Simulation summary

DFT-PBEsol predicts that CdZnAl4O8 (F-43m) has a Hill shear modulus of 80.96 GPa, a polycrystalline Young's modulus (Hill) of 213.1 GPa, an elastic stiffness c11 of 260.2 GPa, an elastic stiffness c12 of 159.2 GPa and an elastic stiffness c44 of 111.2 GPa.

DFT-PBEsol gives LuPtP (P-6m2) (remark: without LO-TO splitting) a top zone-centre optical mode of 335 cm-1.

vdW-DF3-opt2 predicts that CaS3 (Aea2, no. 41) has a directionally averaged hole effective mass (harmonic mean) of 0.641 m0.

DFT (r2SCAN) predicts that SrTe2 (C2/c) has an average first-shell bond length around the Te site of 2.834 Å.

hybrid DFT (HSE06) predicts that Ti3Pd5 (P4/mmm) (+0.8% biaxial strain in the (110) plane) has a computed Eg of 0.00 eV.

DD-r2SCANH gives SnSc2Si3O11 (P1, no. 1) (at the lattice parameters of Al2SnSi3O11) a computed lowest direct band-gap energy E_dir of 7.410 eV.

hybrid DFT (HSE06) gives AlCoSi (P21/m, no. 11) (remark: doubtful: it includes the strain energy of another functional's geometry) a formation enthalpy of -0.28 eV atom⁻¹.

HSE06+D3(BJ) predicts that Al3InSe4 (P63mc, no. 186) has a cell volume per atom of 24.8 Å3/atom.

DFT (r2SCAN) gives Al5CuLa (P4/mmm, no. 123) a density of 4.180 g/cm3, an average nearest-neighbor distance ⟨dNN⟩ of 2.711 Å, an a-axis lattice constant of 4.369 Å, a c-axis lattice parameter of 7.021 Å and an average distance from the Cu site to its 8 nearest neighbors of 2.565 Å.

In the lab, unstrained CdSe (P63mc) shows a band gap of 1.8 eV (0 K). optB86b-vdW gives hexagonal CdSe (biaxially strained by -1.5% in the (0001) plane) a computed Eg of 0.45 eV.

hybrid DFT (HSE06) gives InPO2 (R-3m, no. 166) (remark: without LO-TO splitting) a top zone-centre optical mode of 548 cm-1.

DFT-PBEsol predicts that Al2ZnAu2La (P-3m1, no. 164) has a B0 of 97 GPa.

PET-MAD-S 1.6 (machine-learned potential) gives LaZn2AlGe (Imm2) (remark: without LO-TO splitting) a top zone-centre optical mode of 266 cm-1.

HISS gives Ga6P4AsSb (P3m1) a conduction-band effective mass of 0.20 m0.

PET-OMAD-S (machine-learned potential) predicts that Cu2BaAs2 (P4/nmm, no. 129) (under +1.2% shear between [001] and [100]) has an E(ε) − E(0) of 0.409 meV atom⁻¹ and a shear stress τ of 0.581 GPa.

optB88-vdW gives Sc2HfZrTi4Sb4 (Amm2) a D(E) averaged from about 0.4 eV below to about 0.4 eV above EF of 0.922 states/eV per atom.